TiSc3Li3Se8 (#166)
functional: r2SCAN
⟨q_Bader⟩(Li): 0.90 e
⟨q_Bader⟩(Sc): 1.80 e
⟨q_Bader⟩(Ti): 1.79 e
⟨q_Bader⟩(Se): -1.24 e

In2RhNi2Sc5 (#127)
functional: r2SCAN
interband imaginary permittivity ε″ at 3 eV: 13
interband imaginary permittivity ε″ at 5 eV: 9.0

CoNi5Br12 (#12)
functional: r2SCAN+U+rVV10
⟨μ_spin(Co)⟩ including induced moments: 3 μB

CaLa5Sb6 (C2/m)
functional: r2SCAN+rVV10
V_zz(Ca): 0.06 ×10²¹ V/m²
η of the EFG at Ca: 0.39
abs(C_Q) for Ca: 0.061 MHz
highest Ca NQR frequency: 0.013 MHz

Al4V2Nb (#139)
functional: r2SCAN
V_zz(Nb): 3.79 ×10²¹ V/m²
η of the EFG at Nb: 0.00
abs(C_Q) for Nb: 29.3 MHz
highest Nb NQR frequency: 4.88 MHz
V_zz(V): -5.07 ×10²¹ V/m²
η of the EFG at V: 0.00

TiSmO3Cl (#12)
functional: r2SCAN
compression modulus: 96 GPa

CsRbVS3 (C2/m)
functional: r2SCAN+rVV10
occupation n_5p per Cs atom: 6.0
VBM-referenced center of mass of the occupied Cs 5p partial DOS: -8.66 eV
occupation n_4p per Rb atom: 6.0
VBM-referenced center of mass of the occupied Rb 4p partial DOS: -11.13 eV
occupation n_3d per V atom: 3.8
VBM-referenced center of mass of the occupied V 3d partial DOS: -2.68 eV

AuCu6Rh (#123)
functional: r2SCAN
ε′(633 nm): -11
imaginary part of the dielectric constant at a wavelength of 633 nm: 20